DFT results

At the r2SCAN level, SrCaCoN₂ in C2/m (remark: with a gain too small to trust) shows a spin-spiral period of 12 angstrom, a canting angle from collinear alignment of the spin spiral's closest spins that rotate relative to each other of 74 deg and a spin-spiral rotation angle per unit length of 297 ° per nm.